Computed values

Zr2Mn3Ga in P63/mmc, double counting: fixed, bands: r2scan, kelvin: 600 | r²SCAN+DMFT at 600 K with a fixed double counting, paramagnetic | band gap of the paramagnetic state from DMFT: 0.0 eV | DMFT local moment m_loc on long timescales: 1.58 μB | instantaneous local moment (DFT+DMFT): 2.59 μB
TaSrSO7 in P1 | DFT-r2SCAN | density: 5.12 g cm⁻³ | E_compound − E_competing phases: 49 meV atom⁻¹ | E_coh per atom: 5.75 eV per atom
Ti2O3 in C2/m | r²SCAN+U | modulus of rigidity: 60 GPa | Young's modulus: 162 GPa [measured: Ti2O3 (R-3c): shear modulus 94.5 GPa]
ClF in Cmc21 | rev-vdW-DF2 | calculated electronic band gap: 1.87 eV
FeNiCs2O4 in P2221 | r²SCAN+U | cell volume per atom: 18.1 Å³ per atom
V6La6Ca4LiO26 in P-3 | DFT-r2SCAN | enthalpy of formation: -3.17 eV per atom
Mn3SiO8 in Immm | r²SCAN+U | cell volume per atom: 8.9 Å³ per atom
AuSbS3 in P31m | r²SCAN+rVV10 | calculated electronic band gap: 0.91 eV
Fe2MnV4 in Cmmm, double counting: fixed, bands: r2scan, kelvin: 600 | r²SCAN+DMFT at 600 K with a fixed double counting | magnetic-ion character at the poorer band edge in DMFT, set to 0 if gapless or if a wide band determines the gap: 0.00 %
LaWO5 in P-1 | r²SCAN+rVV10 | net magnetization: 0.00 μB per atom
PbCa2Te3 in Immm | DFT-HSE06 | calculated electronic band gap: 2.19 eV
epsilon1-Cu3Ge in Pmmn, (001) surface | DFT-r2SCAN | work function φ: 4.63 eV [measured: Cu3Ge (ε1, orthorhombic, Pmmn): work function 4.47 eV (film, epitaxial on c-plane sapphire, average, calibrated against HOPG, KPFM)]
AlCoMn in P4mm, (110) face | DFT-r2SCAN | work function φ: 4.67 eV
MoBiO4 in C2/c | r²SCAN+rVV10 | density: 7.71 g cm⁻³ | E_compound − E_competing phases: 57 meV atom⁻¹ | E_coh per atom: 5.16 eV per atom | total DOS at the Fermi energy: 0.24 per eV per atom
Sn3Co3As4 in C2/c | r²SCAN+rVV10 | cell volume per atom: 17.8 Å³ per atom
GaIn7Fe6O21 in P63/m | r²SCAN+U | net magnetization: 0.00 μB per atom
MoTi3N5 in Pmma | DFT-r2SCAN | enthalpy of formation: -1.45 eV per atom
RuCa2O5 in P21/c | DFT-HSE06 | enthalpy of formation: -1.95 eV per atom
Mn2MgN2 in C2/m | DFT-r2SCAN | enthalpy of formation: -0.70 eV per atom
elpasolite-type AgKCs2F6 | DFT-r2SCAN | net magnetization: 0.00 μB per atom
Pd2Ni in P-3m1, (01-11) face | DFT-r2SCAN | work function φ: 4.94 eV
Zr2As2Te in P2/m, no spin | r²SCAN+rVV10 | calculated electronic band gap: 0.00 eV
RuVBaH6 in Cc | r²SCANh | enthalpy of formation: -0.46 eV per atom
Ag2Ca2SiO5 in C2 | DFT-r2SCAN | calculated Eg^dir: 0.89 eV